Simulation summary

Formula  Symmetry  Theory  Formation energy [eV/atom]
Y3Pd2Al7  R-3m  hybrid DFT (HSE06)  -0.81